Computed values

* Zr6RuIn2 in P-62m, no. 189: WC DOS near E_F (about ±0.2 eV) 1.180 states/eV per atom
* Ca2PtAu in Amm2, no. 38, +2.4% uniaxial strain along [100]: WC DOS near E_F (about ±0.2 eV) 0.355 states/eV per atom, mean Fermi speed 6.762 10⁵ m/s